Simulation summary

ordered CsKTe0.5Se0.5 (space group No. 74) by SCAN (remark: doubtful: it includes the strain energy of another functional's geometry) => energy of mixing from CsKSe and CsKTe in the P4/nmm structure 9.081 meV/atom